formula & functional & remark & result \\
\hline
Ru2Si/6H-SiC(0001) & r2SCAN with HSE06 band edges & this method failed its lab check & Schottky barrier Φn 0.99 eV; Schottky barrier Φp 1.92 eV \\
Sb(0001) on YOF(0001) (rhombohedral oxyfluoride structure) & r2SCAN+rVV10 with HSE06 band edges & - & Schottky barrier Φn 3.34 eV \\
Tl(0001)/polar orthorhombic hafnia-type ZrO2(110) & r2SCAN+rVV10 with HSE06 band edges & - & Schottky barrier Φn 1.97 eV \\
P-62m TaN(11-20) on Fm-3m GeTe(100) & r2SCAN+rVV10 with HSE06 band edges & this method failed a lab check: a barrier's change between two metals on one substrate & Schottky barrier Φn 0.68 eV; Schottky barrier Φp -0.39 eV \\